a-HfO$_{2}$ (6.7 F/nm²), Ti atom (bonded to 4 Cl, and to O and F of the surface) of intact adsorbed TiCl4, θ = 0.84 nm⁻²; HSE06 ΔSCF on r²SCAN+rVV10 geometries (remark: not checked against measurements; one small patch, and a learned potential made the glass; the surface is metastable, as it has a lower form; a bond of the surface opens; less sure, as electrons probably drifted into a level that the hole pulls down; less sure for a transition metal in a compound); core-level Ti 2p3/2 binding-energy shift (relative to Ti bonded to 4 Cl in gaseous TiCl4) -1.20 eV
pristine anatase TiO$_{2}$(101), surface Ti atom (bonded to 4 O, and to 2 F of the adsorbate; 0.8 Å below the adsorbate-free surface's top heavy atom) beside reacted NF3 (split into NO (with O from the slab, with no bond to the surface) and 3 × F (on Ti)), θ = 0.86 nm⁻²; r²SCAN ΔSCF on r²SCAN+rVV10 geometries (remark: its lab check passed, but had no case like this; other products may be lower; less sure for a transition metal in a compound); core-level Ti 2p3/2 binding-energy shift (relative to the substrate's own line) 0.46 eV; initial-state part of the Ti 2p3/2 shift (relative to the substrate's own line) 0.29 eV; final-state (screening) part of the Ti 2p3/2 shift (relative to the substrate's own line) 0.17 eV
bare (100) face of TiN, surface Ti atom (bonded to 5 N, and to N of the adsorbate; level with the adsorbate-free surface's top heavy atom; one of 4 alike) beside the adsorbed product of the step Sn(NMe2)4 → Sn(NMe2)3* + NMe2*, θ = 0.86 nm⁻²; r²SCAN ΔSCF on r²SCAN+rVV10 geometries (remark: its lab check passed, but had no case like this; the product may have lower forms); core-level Ti 2p3/2 binding-energy shift (relative to the substrate's own line) 0.32 eV; initial-state part of the Ti 2p3/2 shift (relative to the substrate's own line) 0.43 eV; final-state (screening) part of the Ti 2p3/2 shift (relative to the substrate's own line) -0.11 eV